Calculated properties

| crystal | space group | case | functional | remark | result |
|---|---|---|---|---|---|
| beta-Si$_{3}$N$_{4}$ | P6$_{3}$/m, no. 176 | silicon–vacancy defect pair ($\mathrm{Si_{N}}$–$\mathrm{V_{N}}$), 3-fold Si-coordinated N site (mean distance 1.73 Å) and 3-fold Si-coordinated N site (mean distance 1.74 Å), total magnetic moment 1 μB for q = +3 and 0 μB for q = +2 | r2SCAN | the pair isn't bound at some charges; one charge would lose its carrier to a band; this method missed its lab check | (3+/2+) triple donor level above the valence band -0.37 eV; (3+/2+) triple donor level below the conduction band 5.36 eV |
| extra Pb atom in amorphous fluorosilicate glass (SiOF) with 7% F | - | lowest-energy site per supercell, averaged over supercells | r2SCAN | not checked against measurements; the glass is a bond-switching model | (2+/+) double donor level above the valence band 2.43 eV; (+/0) donor level above the valence band 4.31 eV |
| InGaZnO$_{4}$ | P2/m, no. 10 | silicon–oxygen defect pair ($\mathrm{Si_{Ga}}$–$\mathrm{O_{i}}$), ordered-cation model, ground-state structure for each q | r2SCAN | not checked against measurements | (+/-) transition level above the valence band 1.05 eV; pressure coefficient of the energy separation from the VBM up to the (+1/-1) level -13 meV/GPa; pressure coefficient of E$_{C}$ − ε(+1/-1) 33 meV/GPa |
| Si | - | gallium–vacancy pair ($\mathrm{Ga_{Si}}$–$\mathrm{V_{Si}}$), N↑ − N↓ equivalent to 1 μB at q = 0 and 2 μB at q = -1 | HSE06 | the spin is unsure | (0/-) acceptor level above the valence band 0.65 eV; (0/-) acceptor level below the conduction band 0.49 eV |
| wurtzite BeO | P6$_{3}$mc, no. 186 | arsenic incorporated on the oxygen sublattice ($\mathrm{As_{O}}$) | HSE06 | the host's gap may be too narrow; not checked against measurements | (3+/2+) triple donor level above the valence band 2.19 eV; (3+/2+) triple donor level below the conduction band 7.37 eV; (2+/+) double donor level above the valence band 2.89 eV; (2+/+) double donor level below the conduction band 6.68 eV; (+/0) donor level above the valence band 3.63 eV; (+/0) donor level below the conduction band 5.93 eV |
| rutile GeO$_{2}$ | - | silver incorporated on the germanium sublattice ($\mathrm{Ag_{Ge}}$), lowest-energy configuration for each charge state | HSE06 | not checked against measurements | (+/0) donor level above the valence band 0.85 eV; pressure coefficient of the energy separation from the VBM up to the (+1/0) level 18 meV/GPa; pressure coefficient of E$_{C}$ − ε(+1/0) 34 meV/GPa |
| ZrO$_{2}$ | P4$_{2}$/nmc, no. 137 | interstitial iron ($\mathrm{Fe_{i}}$) | DD-RSH-CAM | a lower state may be missing; less sure for a partly filled d or f shell; this method missed its lab check | (+/0) donor level above the valence band 6.37 eV; (+/0) donor level below the conduction band 0.29 eV |
| 4H-SiC | P63mc | Mg on Si's site, in its lowest form at each charge | DD-r²SCAN | not checked against measurements | (0/-) acceptor level above the valence band 0.91 eV; pressure coefficient of the energy separation from the VBM up to the (0/-1) level 2 meV/GPa; pressure coefficient of E$_{C}$ − ε(0/-1) 1 meV/GPa |
| greenockite (CdS) | - | interstitial magnesium ($\mathrm{Mg_{i}}$) | HSE06 + a hydrogenic model with r²SCAN's band mass | a lower state may be missing; this method missed its lab check | (2+/+) double donor level above the valence band 2.11 eV; (2+/+) double donor level below the conduction band 0.12 eV; (+/0) donor level above the valence band 2.20 eV; (+/0) donor level below the conduction band 0.03 eV |
| an adatom of Au on free-standing monolayer antimonene (buckled honeycomb) | - | - | r²SCAN+rVV10 | such values missed their lab check | (+/0) donor level above the valence band 0.08 eV; (+/0) donor level below the conduction band 1.42 eV; defect level ε(+1/0) with respect to the vacuum level -4.99 eV; (0/-) acceptor level above the valence band 0.98 eV; (0/-) acceptor level below the conduction band 0.53 eV; defect level ε(0/-1) with respect to the vacuum level -4.09 eV |
| beta-Ga$_{2}$O$_{3}$ | C2/m, no. 12 | interstitial nitrogen ($\mathrm{N_{i}}$), N↑ − N↓ equivalent to 1 μB at q = +4 and 0 μB at q = +3 | DD-r²SCAN | the same atoms are lower as another defect | (4+/3+) transition level above the valence band 1.16 eV; (4+/3+) transition level below the conduction band 4.38 eV |
| vacancy on the Ge site of free-standing puckered single-layer GeS | - | - | HSE06 | such values missed their lab check | (+/0) donor level above the valence band -0.03 eV; (+/0) donor level below the conduction band 2.49 eV; defect level ε(+1/0) with respect to the vacuum level -5.62 eV; (0/2-) transition level above the valence band 1.66 eV; (0/2-) transition level below the conduction band 0.79 eV; defect level ε(0/-2) with respect to the vacuum level -3.93 eV |
| ordered Hf$_{0.5}$Zr$_{0.5}$O$_{2}$ | P2$_{1}$, no. 4 | interstitial magnesium ($\mathrm{Mg_{i}}$), ordered alloy | r²SCAN with HSE06 band edges + a polaron self-interaction correction | a lower state may be missing; a charge may not be stable; the host's gap may be too narrow; the carriers probably lie mostly on the host's atoms | (2+/+) double donor level above the valence band 4.59 eV; (2+/+) double donor level below the conduction band 1.11 eV |
| α-GeSe | - | interstitial hydrogen ($\mathrm{H_{i}}$) | DD-RSH-CAM | this method missed its lab check | (+/-) transition level above the valence band 0.89 eV; (+/-) transition level below the conduction band 0.40 eV |
| Si$_{2}$CN$_{4}$ | Aea2, no. 41 | interstitial aluminum ($\mathrm{Al_{i}}$) | G0W0 from r²SCAN + r²SCAN relaxation energies | a lower state may be missing; a charge may not be stable; an unsure finite-size correction; the carriers may be the host's own; the host's gap may be too narrow; not converged with the cell's size; not checked against measurements | (3-/4-) transition level above the valence band 6.45 eV |
| zincblende Ge$_{0.5}$Si$_{0.5}$ | - | manganese incorporated on the silicon sublattice ($\mathrm{Mn_{Si}}$) | HSE06 | less sure for a partly filled d or f shell; a charge may not be stable; this method missed its lab check | (-/2-) double acceptor level above the valence band 0.83 eV; (-/2-) double acceptor level below the conduction band 0.26 eV |
| quartz (SiO$_{2}$) | P3$_{2}$21, no. 154 | arsenic–vacancy defect pair ($\mathrm{As_{Si}}$–$\mathrm{V_{O}}$), N↑ − N↓ equivalent to 0 μB at q = +1 and 1 μB at q = 0, higher-lying local minimum at q = +1 | DD-r²SCAN | - | (+/0) donor level above the valence band 6.24 eV; (+/0) donor level below the conduction band 4.34 eV |
| alpha-Al2O3 | R-3c | Si on Al's site next to a vacancy of Al, in its lowest form at each charge | r2SCAN | not checked against measurements | (-/2-) double acceptor level above the valence band 0.94 eV; pressure coefficient of the energy separation from the VBM up to the (-1/-2) level 7 meV/GPa; pressure coefficient of E$_{C}$ − ε(-1/-2) 43 meV/GPa |
| monoclinic HfO2 | P21/c | Te on O's site, on the O site with 4 Hf neighbours at a mean 2.20 Å, net spin 1 μB at charge +3 and 0 μB at charge +2, in a metastable form at charge +2 | r2SCAN | it has rearranged away from the named sites; one charge is never the lowest (negative U); this method missed its lab check | (3+/2+) triple donor level above the valence band 1.66 eV; (3+/2+) triple donor level below the conduction band 2.93 eV |
| sinoite (Si$_{2}$ON$_{2}$) | - | niobium incorporated on the silicon sublattice ($\mathrm{Nb_{Si}}$) | r²SCAN with HSE06 band edges | less sure for a partly filled d or f shell; a charge may not be stable; an unsure finite-size correction; the carriers may be the host's own; the host's gap may be too narrow; this method missed its lab check | (2-/3-) triple acceptor level above the valence band 6.45 eV; (2-/3-) triple acceptor level below the conduction band 0.16 eV |
| wurtzite GaN | P63mc | Sb on N's site, in its lowest form at each charge | HSE06 | the spin is unsure; not checked against measurements | (2+/+) double donor level above the valence band 0.57 eV; pressure coefficient of the energy separation from the VBM up to the (+2/+1) level 0 meV/GPa; pressure coefficient of E$_{C}$ − ε(+2/+1) 38 meV/GPa |
| Ta3N5 | Cmcm | interstitial Co | r²SCAN with HSE06 band edges | a lower state may be missing; less sure for a partly filled d or f shell; a charge may not be stable | (4+/3+) transition level above the valence band 0.18 eV; (4+/3+) transition level below the conduction band 2.09 eV; (3+/2+) triple donor level above the valence band 0.42 eV; (3+/2+) triple donor level below the conduction band 1.85 eV |
| 2H-WSe$_{2}$ | - | silicon incorporated on the selenium sublattice ($\mathrm{Si_{Se}}$) | G0W0 from r²SCAN + r²SCAN+rVV10 relaxation energies | not converged with the cell's size; not checked against measurements | (0/-) acceptor level above the valence band 0.63 eV |
| a vacancy of Se beside a vacancy of Se in the same plane in free-standing monolayer SnSe (puckered) | - | - | HSE06 | one charge is never the lowest in HSE06 (negative U); such values missed their lab check | (0/-) acceptor level above the valence band 1.21 eV; (0/-) acceptor level below the conduction band 0.39 eV; defect level ε(0/-1) with respect to the vacuum level -3.56 eV |
| Ge on Sn's site in free-standing monolayer SnO | - | - | rev-vdW-DF2 | one charge is never the lowest in HSE06 (negative U); an unsure charge correction; such values missed their lab check | (2+/+) double donor level above the valence band 0.16 eV; (2+/+) double donor level below the conduction band 2.89 eV; defect level ε(+2/+1) with respect to the vacuum level -5.42 eV |
| cubic BAs | F-43m | interstitial Na | r²SCAN with HSE06 band edges + a hydrogenic model with r²SCAN's band mass | a lower state may be missing | (+/0) donor level above the valence band 1.78 eV; (+/0) donor level below the conduction band 0.05 eV |
| amorphous TiO$_{2}$ with one added Cu atom | - | lowest-energy site per supercell, averaged over supercells | PBEsol on r²SCAN geometries | not checked against measurements; a learned potential made the glass | (2+/+) double donor level above the valence band 1.37 eV |
| Sb-for-S substitution in a freestanding 1T-phase SnS$_{2}$ monolayer | - | - | r²SCAN+rVV10 + SOC | such values missed their lab check | (0/-) acceptor level above the valence band 1.27 eV; (0/-) acceptor level below the conduction band 0.68 eV; defect level ε(0/-1) with respect to the vacuum level -5.84 eV |
| C at the P site of monolayer black phosphorus (free-standing) | - | - | rev-vdW-DF2 | depends on the cell's size; such values missed their lab check | (+/0) donor level above the valence band -0.21 eV; (+/0) donor level below the conduction band 1.00 eV; defect level ε(+1/0) with respect to the vacuum level -5.37 eV |
| MgO | - | titanium incorporated on the magnesium sublattice ($\mathrm{Ti_{Mg}}$), lowest-energy configuration for each charge state | HSE06 | not checked against measurements | (+/0) donor level above the valence band 4.95 eV; pressure coefficient of the energy separation from the VBM up to the (+1/0) level 10 meV/GPa; pressure coefficient of E$_{C}$ − ε(+1/0) 54 meV/GPa |
| amorphous Zn$_{2}$SiO$_{4}$ with one added Cu atom | - | lowest-energy site per supercell, averaged over supercells | r²SCAN+rVV10 on r²SCAN geometries | not checked against measurements; a learned potential made the glass | (2+/+) double donor level above the valence band 1.14 eV |
| a vacancy of Mo in free-standing monolayer 2H-MoTe2 | - | - | r²SCAN+rVV10 | such values missed their lab check | (-/2-) double acceptor level above the valence band 1.49 eV; (-/2-) double acceptor level below the conduction band -0.32 eV; defect level ε(-1/-2) with respect to the vacuum level -3.58 eV |